Simulation summary

crystal & space group & case & experiment & method & result \\
\hline
rocksalt NaCl & Fm$\bar{3}$m & uniaxially strained by -3% along [111] & unstrained NaCl (NaCl type, Fm-3m): a = 5.63 Å (298 K); unstrained NaCl (halite, Fm-3m): density = 2.16 g/cm³ (298 K) & DFT (PBEsol) & lattice constant a 5.575 Å; density 2.243 g/cm³; mean distance to the nearest neighbour 2.788 Å; shortest distance from Cl to its first shell of neighbours 2.788 Å; longest distance from Cl to its first shell of neighbours 2.788 Å; mean transverse strain 0.953 % \\
Cr$_{4}$MnBi$_{2}$ & I4/mcm & - & - & DFT (PBE) & lattice constant a 10.12 Å; lattice constant c 4.708 Å \\
Cs2PbO3 & Cmcm & +1% biaxial strain in the (001) plane & - & DFT (PBEsol) & lattice constant a 11.38 Å; lattice constant b 7.836 Å; lattice constant c 6.047 Å; density 6.416 g/cm³; mean distance to the nearest neighbour 2.398 Å; shortest distance from Pb to its first shell of neighbours 2.049 Å \\
Li5HfP3 & C2/c & -0.8% biaxial strain in the (001) plane & - & DFT (PBE) & lattice constant a 13.20 Å; lattice constant b 5.973 Å; lattice constant c 8.470 Å; density 3.210 g/cm³; mean distance to the nearest neighbour 2.526 Å; shortest distance from Li to its first shell of neighbours 2.502 Å \\